Simulation summary

gas-phase dissociation Ni(CO)3(PMe3)⁺ → Ni(CO)3 + PMe3⁺ by ωB97M-V//ωB97X-D3(BJ) (remark: not checked against measurements; the double hybrid and the other functionals disagree) => E_diss at 0 K 2.28 eV
aqueous cleavage of the Si-H bond of Si(OSiH3)3-H (a cluster model of silicon's native oxide) by water (helped by HF), 3 added explicit waters, c(etchant) = 1 mol/L, along the associative path by ωB97M-V/C-PCM//B3LYP-D4 (remark: this method missed its lab check) => G_rel of the reactant complex (RC) at 25 °C, with the infinitely separated reactants set to zero 44.2 kJ mol⁻¹, first transition-state Gibbs energy referenced to infinitely separated reactants (silicon–oxygen bond formation and 2 hydrogen transfers, 25 °C) 106.0 kJ mol⁻¹, Gibbs energy of the addition intermediate at 25 °C measured from the isolated reactants 104.1 kJ mol⁻¹, ΔG‡ of TS2 measured from the separated reactants at 25 °C (Si–H scission and 2 H transfers) 129.9 kJ mol⁻¹, relative Gibbs energy of the post-reaction complex (25 °C, separated reactants as zero) -51.9 kJ mol⁻¹
the gas-phase dissociative ionization e⁻ + CH2(SiCl3)2 → SiCl3CHSiCl3 + H⁺ + 2 e⁻, parent molecule: bis(trichlorosilyl)methane by PBE0-D3(BJ)//ωB97X-D3(BJ) (remark: not checked against measurements) => thermodynamic threshold (T = 0 K) 17.77 eV
α-Si3N4, Si-site Pd (Pd_Si), at the 6c position, 4 × N at ⟨d⟩ = 1.74 Å, under the growth limit most favourable to the dopant (Δμ_Pd = -0.28 eV, Δμ_Si = -1.6 eV, zero = pure element) by r2SCAN with HSE06 band edges (remark: not checked against measurements) => formation energy E_f of the defect with charge +2 for a Fermi level at the top of the valence band 5.78 eV, formation energy E_f of the defect with charge +1 for a Fermi level at the top of the valence band 6.02 eV, formation energy E_f of the defect with charge 0 for a Fermi level at the top of the valence band 7.20 eV, formation energy E_f of the defect with charge -1 for a Fermi level at the top of the valence band 9.42 eV, formation energy E_f of the defect with charge -2 for a Fermi level at the top of the valence band 12.90 eV, formation energy with the Fermi level at midgap 6.35 eV